Computed values

barite-type lead sulfate
functional: HSEsol
theoretical E_g^dir: 5.86 eV